First-principles data

* amorphous SiO2 surface with an OH density of 4.1 nm⁻², bis(ethylcyclopentadienyl)ruthenium adsorbed on a full inhibitor layer of bis(dimethylamino)dimethylsilane (bound by SiMe2(NMe2)2 + H* → SiC4H12N* + C2H7N; 2.1 per nm²), 1.45 nm² cell: HSE06-D3(BJ)//r²SCAN+rVV10 (remark: not checked against measurements; one patch of a glass that a learned potential made; the slab has a lower form) adsorption energy for molecular (undissociated) adsorption, negative if favourable -0.86 eV
* amorphous Si3N4 with surface densities of 4.3 NH2 and 4.3 NH per nm², tetrakis(dimethylamido)zirconium adsorbed, 1.16 nm² cell: optB88-vdW//r²SCAN+rVV10 (remark: not checked against measurements; one patch of a glass that a learned potential made; the slab has a lower form) adsorption energy for molecular (undissociated) adsorption, negative if favourable -1.33 eV
* bare ruthenium(0001), tetrakis(dimethylamido)hafnium adsorbed on a full inhibitor layer of 1,2,4-triazole (bound by triazole → C2H3N3*; 3.8 per nm²), less one molecule per cell,, 1.57 nm² cell: rev-vdW-DF2//r²SCAN+rVV10 (remark: not checked against measurements; it binds more strongly between the inhibitors) adsorption energy for molecular (undissociated) adsorption, negative if favourable -0.80 eV
* bare tungsten(110), Mo(CO)6 adsorbed on a full inhibitor layer of butylamine (bound by BuNH2 → C4H10N* + ½ H2; 6.1 per nm²), less one molecule per cell,, 1.48 nm² cell: optB88-vdW//r²SCAN+rVV10 (remark: not checked against measurements; it binds more strongly between the inhibitors) adsorption energy for molecular (undissociated) adsorption, negative if favourable -0.59 eV